When an H interstitial near the interface of pseudomorphic In0.5Ga0.5P with GaAs(001) (in In0.5Ga0.5P, 5.3 Å from interface 1, +1 charge state attached to 1 P, -1 charge state attached to 1 Ga) is calculated with HSE06 (remark: one site in one model; a metastable level; its depth differs with its charge; this method missed its lab check; includes rebonding), the defect level above the GaAs VBM for a change of charge from +1 to 0 with atoms frozen in the initial-state geometry is 1.51 eV, the relaxation energy after the vertical transition from charge +1 to 0 is 0.33 eV, the defect level above the GaAs VBM for a change of charge from 0 to +1 with atoms frozen in the initial-state geometry is 0.50 eV, the relaxation energy after the vertical transition from charge 0 to +1 is 0.69 eV and the ΔQ (+1/0) is 7.7 amu^½ Å.